Q: What does ωB97M-V/C-PCM//B3LYP-D4 give for the reaction of the silicon oxynitride model cluster Si(OSiH3)2(NH2)-OSiH3 with HF in water to break the Si–O bond (with 3 extra explicit water molecules and 1 M etchant, via an associative route) (remark: this method missed its lab check)?
A: The ΔG of the reactant complex vs. separated reactants (25 °C) is 31.1 kJ/mol, the Gibbs free energy of the first transition state (Si-F bond formation) relative to the separated reactants at 25 °C is 35.9 kJ/mol, the ΔG of the first intermediate (adduct) vs. separated reactants at 25 °C is -16.7 kJ/mol, the ΔG of TS2 vs. separated reactants (Si–O formation, 25 °C) is -0.9 kJ/mol, the free energy of intermediate 2 (an adduct) with respect to the isolated reactants at 25 °C is -12.7 kJ/mol and the G_rel of the 3rd TS (3 H transfers, T = 25 °C, separated reactants as reference) is 22.7 kJ/mol.

Q: What does ωB97M-V/C-PCM//B3LYP-D4 give for Ga–P bond cleavage in Ga(OH)2(H2O)-PH2 (a cluster model of GaP) by OH⁻ in aqueous solution (3 additional explicit water molecules, 1 M etchant, hydrolysis) (remark: this method missed its lab check; includes the metal's uptake of water; the metal may hold too few waters)?
A: The ΔG of the reactant complex vs. separated reactants (25 °C) is -70.5 kJ/mol, the Gibbs free energy change from the isolated reactants to the first transition state, where the gallium–oxygen bond forms and the gallium–phosphorus bond breaks, at 25 °C is 18.6 kJ/mol, the Gibbs energy of the intermediate relative to the separated reactants (with the bond broken and no new group other than water on the metal, 25 °C) is 4.5 kJ/mol and the G(product complex) − G(separated reactants) at 25 °C is -75.5 kJ/mol.

Q: What does ωB97M-V/SMD//B3LYP-D4 give for the aqueous cleavage of the Si-O bond of SiF3-OH by H3PO4 (3 further explicit waters, etchant at 1 mol/L, associative path) (remark: this method missed its lab check)?
A: The ΔG of the reactant complex vs. separated reactants (25 °C) is 17.7 kJ/mol, the ΔG of the first intermediate (adduct) vs. separated reactants at 25 °C is 11.1 kJ/mol, the ΔG of TS2 vs. separated reactants (Si–O formation, 25 °C) is 31.6 kJ/mol, the free energy of intermediate 2 (an adduct) with respect to the isolated reactants at 25 °C is 18.4 kJ/mol, the Gibbs energy of the third reaction intermediate (adduct) minus the summed Gibbs energies of the individual reactants at 25 °C is 10.1 kJ/mol and the ΔG_TS4 relative to the sum of the isolated reactants (Si-O scission, T = 25 °C) is 36.1 kJ/mol.

Task: estimate the r²SCAN-D4/SMD//B3LYP-D4 result for the aqueous oxidation of the Si-Si bond of SiH(OH)-SiH2 in the ring SiH(OH)(SiH2)3 (a cluster model of amorphous silicon) by peracetic acid (reactants plus 3 explicit H2O, etchant conc. 1 M, multistep oxidative route) (remark: this method missed its lab check).
Answer: ΔG of the reactant complex vs. separated reactants (25 °C) 20.4 kJ/mol, Gibbs free energy change for forming the intermediate adduct from the separated reactants at 25 °C 44.0 kJ/mol, relative free energy ΔG of transition state 2 (Si–O formation with rupture of Si–Si and O–O) at 25 °C with the separated reactants taken as zero 38.7 kJ/mol and G(product complex) − G(separated reactants) at 25 °C -526.8 kJ/mol

Task: estimate the r²SCAN-D4/SMD//B3LYP-D4 result for oxidative attack by H2O2 on the Si–H bond of SiH3-H in water (3 additional explicit water molecules, 1 M etchant, single-step oxidation) (remark: this method missed its lab check).
Answer: ΔG of the reactant complex vs. separated reactants (25 °C) 24.4 kJ/mol, relative free energy of the TS (Si-H and O-O cleavage with Si-O and H-O formation, separated reactants = 0, 25 °C) 99.3 kJ/mol and G(product complex) − G(separated reactants) at 25 °C -400.8 kJ/mol

Q: What does PBE0-D3(BJ)/SMD//B3LYP-D4 give for Ga–N bond cleavage in Ga(OH)2(H2O)-NH2 (a cluster model of GaN) by H3PO4 in aqueous solution (3 additional explicit water molecules, 1 M etchant, pathway in which the metal first binds the incoming group) (remark: this method missed its lab check; includes the metal's uptake of water; the metal may hold too few waters)?
A: The ΔG of the reactant complex vs. separated reactants (25 °C) is -9.7 kJ/mol, the G(TS1) − ΣG(isolated reactants) at 25 °C (Ga–O bond formation and 2 H transfers) is 11.5 kJ/mol, the Gibbs energy with respect to the infinitely separated reactants of the intermediate with the bond intact and a new group other than water coordinated to the metal at 25 °C is -32.9 kJ/mol, the G(TS2) − G(separated reactants) for the Ga–N bond-breaking step at 25 °C is 23.6 kJ/mol and the G(product complex) − G(separated reactants) at 25 °C is -36.2 kJ/mol.

Q: What does r²SCAN-D4/SMD//B3LYP-D4 give for the reaction SiH(SiH3)F-SiH3 + H2O (Si-Si cleavage, aqueous, Si cluster model) (in neat water with 3 additional explicit waters, associative route) (remark: this method missed its lab check)?
A: The ΔG of the reactant complex vs. separated reactants (25 °C) is 17.6 kJ/mol, the Gibbs free energy change for forming the intermediate adduct from the separated reactants at 25 °C is 60.6 kJ/mol, the G_rel of TS2 (Si–Si scission + 2 H transfers, 25 °C, zero at isolated reactants) is 82.9 kJ/mol and the G(product complex) − G(separated reactants) at 25 °C is -78.8 kJ/mol.

Task: estimate the LC-ωPBE-D3(BJ)/SMD//B3LYP-D4 result for H3PO4-assisted hydrolysis of the B–N bond in the SiBN cluster model B(OH)2-NHSiH3 in aqueous solution (with 3 extra explicit water molecules and 1 M etchant, via an associative route) (remark: this method missed its lab check).
Answer: ΔG of the reactant complex vs. separated reactants (25 °C) 22.1 kJ/mol, Gibbs free energy of the first transition state (B-O bond formation) relative to the separated reactants at 25 °C 61.3 kJ/mol, ΔG of the first intermediate (adduct) vs. separated reactants at 25 °C 19.5 kJ/mol, free energy of intermediate 2 (an adduct) with respect to the isolated reactants at 25 °C 9.8 kJ/mol, free energy at 25 °C of the third activated complex (cleavage of the B-N bond) with the separated reactants taken as zero 28.5 kJ/mol and G(product complex) − G(separated reactants) at 25 °C -22.3 kJ/mol

Q: What does LC-ωPBE-D3(BJ)/SMD//B3LYP-D4 give for the aqueous cleavage of the Ti-O bond of Ti(OH)3-OTi(OH)3 (a cluster model of TiO2) by acid hydrolysis with H3O⁺ (3 further explicit waters, etchant at 1 mol/L, hydrolysis) (remark: this method missed its lab check; includes the metal's uptake of water; the metal may hold too few waters; forms with a further bridge, which can be much lower, were left out)?
A: The ΔG of the reactant complex vs. separated reactants (25 °C) is 7.8 kJ/mol, the activation free energy ΔG‡ for breaking the Ti-O bond at 25 °C (referenced to infinitely separated reactants) is 44.8 kJ/mol and the G(product complex) − G(separated reactants) at 25 °C is 33.5 kJ/mol.

Task: estimate the PBE0-D3(BJ)/SMD//B3LYP-D4 result for Si-Si bond oxidation by peracetic acid in water (Si cluster model SiH(SiH3)(OH)-SiH3) (reactants plus 3 explicit H2O, etchant conc. 1 M, multistep oxidative route) (remark: this method missed its lab check).
Answer: ΔG of the reactant complex vs. separated reactants (25 °C) 16.5 kJ/mol, Gibbs free energy change for forming the intermediate adduct from the separated reactants at 25 °C 69.7 kJ/mol, relative free energy ΔG of transition state 2 (Si–O formation with rupture of Si–Si and O–O) at 25 °C with the separated reactants taken as zero 75.3 kJ/mol and G(product complex) − G(separated reactants) at 25 °C -491.6 kJ/mol

Task: estimate the r²SCAN-D4/SMD//B3LYP-D4 result for the Si-N bond-breaking reaction in wet etching of silicon nitride by aqueous H3PO4 plus H3O⁺ (cluster model Si(OH)3-N(SiH3)2) (associative route in 1 M pre-associated etchant with 3 extra explicit solvent waters) (remark: this method missed its lab check).
Answer: ΔG of the reactant complex vs. separated reactants (25 °C) 8.6 kJ/mol, Gibbs free energy of the first transition state (Si-O bond formation) relative to the separated reactants at 25 °C 52.1 kJ/mol, Gibbs free energy change for forming the intermediate adduct from the separated reactants at 25 °C 21.5 kJ/mol, G(TS2) − G(separated reactants) for the Si–N bond-breaking step at 25 °C 28.3 kJ/mol and G(product complex) − G(separated reactants) at 25 °C -25.0 kJ/mol

Task: estimate the r²SCAN-D4/SMD//B3LYP-D4 result for the aqueous oxidation of the Si-Si bond of SiH2(OH)-Si(SiH3)2GeH3 (a cluster model of SiGe) by peracetic acid (reactants plus 3 explicit H2O, etchant conc. 1 M, multistep oxidative route) (remark: this method missed its lab check).
Answer: ΔG of the reactant complex vs. separated reactants (25 °C) 17.7 kJ/mol, free energy of TS1 (Si–O formation with H transfer) relative to the isolated reactants at 25 °C 73.5 kJ/mol, Gibbs free energy change for forming the intermediate adduct from the separated reactants at 25 °C 50.0 kJ/mol, relative free energy ΔG of transition state 2 (Si–O formation with rupture of Si–Si and O–O) at 25 °C with the separated reactants taken as zero 42.5 kJ/mol and G(product complex) − G(separated reactants) at 25 °C -472.4 kJ/mol

Task: estimate the ωB97M-V/SMD//B3LYP-D4 result for the splitting of the germanium–hydrogen bond of Ge(SiH3)2F–H (a cluster mimicking SiGe) by HF dissolved in water (with 3 extra explicit water molecules and 1 M etchant, via an associative route) (remark: this method missed its lab check).
Answer: ΔG of the reactant complex vs. separated reactants (25 °C) 24.0 kJ/mol, Gibbs free energy change for forming the intermediate adduct from the separated reactants at 25 °C 42.3 kJ/mol, Gibbs free energy ΔG at 25 °C of the second transition state, in which the Ge–H bond breaks and hydrogen is transferred, referenced to infinitely separated reactants 122.7 kJ/mol and G(product complex) − G(separated reactants) at 25 °C -2.3 kJ/mol

Task: estimate the DLPNO-CCSD(T)/CBS//B3LYP-D4 plus ωB97M-V/SMD solvation result for the aqueous cleavage of the Si-Si bond of Si(SiH3)F2-SiH3 (a cluster model of silicon) by HO2⁻ (keeping its O-O bond) (3 further explicit waters, etchant at 1 mol/L, associative path) (remark: this method missed its lab check).
Answer: ΔG of the reactant complex vs. separated reactants (25 °C) 25.1 kJ/mol, Gibbs free energy change for forming the intermediate adduct from the separated reactants at 25 °C -43.9 kJ/mol, Gibbs energy of the second transition state relative to the separated reactants (Si-O forms, Si-Si breaks and H transfer, 25 °C) 21.7 kJ/mol and G(product complex) − G(separated reactants) at 25 °C -149.9 kJ/mol

Task: estimate the LC-ωPBE-D3(BJ)/SMD//B3LYP-D4 result for Ti–O scission in TiO2 by NH2OH(aq) (attacking atom: O, cluster model: Ti(OH)3-OTi(OH)3) (explicit solvation by 3 extra waters, 1 molar etchant, direct channel, not via an adduct) (remark: this method missed its lab check; includes the metal's uptake of water; the metal may hold too few waters; forms with a further bridge, which can be much lower, were left out).
Answer: ΔG of the reactant complex vs. separated reactants (25 °C) 0.2 kJ/mol and G(product complex) − G(separated reactants) at 25 °C 32.5 kJ/mol

Q: What does PBE0-D3(BJ)/SMD//B3LYP-D4 give for Si-O bond breaking by HF(aq) plus H3O⁺(aq) in SiO2 modeled as a Si(OH)3-OSi(OH)3 cluster (associative route in 1 M pre-associated etchant with 3 extra explicit solvent waters) (remark: this method missed its lab check)?
A: The ΔG of the reactant complex vs. separated reactants (25 °C) is 8.5 kJ/mol, the G(TS1) − ΣG(isolated reactants) at 25 °C (Si–F bond formation and 2 H transfers) is 58.3 kJ/mol, the ΔG of the first intermediate (adduct) vs. separated reactants at 25 °C is 14.9 kJ/mol, the Gibbs free energy change from the isolated reactants to the second transition state (involving 2 H transfers) at 25 °C is 36.9 kJ/mol, the free energy of intermediate 2 (an adduct) with respect to the isolated reactants at 25 °C is 27.9 kJ/mol and the ΔG(separated reactants → H-transfer TS3) at 25 °C is 36.0 kJ/mol.